Calculated properties

Crystal; Space group; System; Theory; Result
Fe6GaGe; P-6m2; neutral N interstitial, 24-atom cell; MS2; "density of states within about 0.4 eV of the Fermi level 0.601 states/eV per atom; spin polarisation near the Fermi level -13.81 %; net spin moment of the cell 39.63 μB; largest spin moment on one atom 2.429 μB"
Rh2Sr3Zn; R-3c; neutral Zn vacancy, 24-atom simulation cell; r²SCAN+SOC; density of states within about 0.4 eV of the Fermi level 0.494 states/eV per atom
Fe6MnNi7; P4/mmm; -; DFT-HSE06; "density of states within about 0.4 eV of the Fermi level 0.429 states/eV per atom; spin polarisation near the Fermi level -51.53 %; largest spin moment on one atom 3.773 μB"
Ru2FeAl; R-3m; Cu substituting for Fe, 1 in 8; DFT-r2SCAN; "density of states within about 0.4 eV of the Fermi level 0.623 states/eV per atom; spin polarisation near the Fermi level 8.90 %; net spin moment of the cell 3.621 μB; largest spin moment on one atom 3.071 μB"
HfZr5Ru4; P4/mmm; Pt substituting for Ru (site 1 of 2), 25% Pt; r²SCAN-L; density of states within about 0.4 eV of the Fermi level 0.714 states/eV per atom
La2Pd3IrSn4; C222; In substituting for Pd (4-fold site), 1 in 9; DFT (LDA); density of states within about 0.4 eV of the Fermi level 0.579 states/eV per atom
AgLa2Si3; Fmmm; Lu substitutional on La (next to 4 Ag and 8 Si), 1 of 8 replaced; WC; density of states within about 0.4 eV of the Fermi level 0.406 states/eV per atom
Ag8Sn3; C2/m; Al substitutional on Sn (next to 11 Ag and 1 Sn), 1 of 9 replaced; vdW-DF; density of states within about 0.4 eV of the Fermi level 0.295 states/eV per atom